Computed values

Compound, Symmetry, System, Method, Remark, Isotropic ¹¹⁵In hyperfine coupling a [MHz], Axial ¹¹⁵In hyperfine coupling b (A∥ = a + 2b) [MHz]
monoclinic InGaZnO4 (indium gallium zinc oxide), No. 10, "zinc-site vacancy (V_Zn), Ga and Zn ordered in rows, charge -1, spin 1/2, about Cs symmetry, nucleus: In with 6 O at 2.14 to 2.21 Å, 3.98 Å from the atom with the most spin", HSE06, this charge is never the stable one; the isotropic part lacks core polarization, -14.0, -0.23
bixbyite diindium trioxide, No. 206, "copper incorporated on the indium sublattice (Cu_In), charge 0, spin 1, on the In site with 6 O at a mean 2.18 Å, about S6 symmetry, nucleus: In with 6 O at 2.18 to 2.19 Å, 5.07 Å from the atom with the most spin, mean of 6 alike", r²SCAN on HSE06 geometries, the isotropic part lacks core polarization, -3.46, 0.10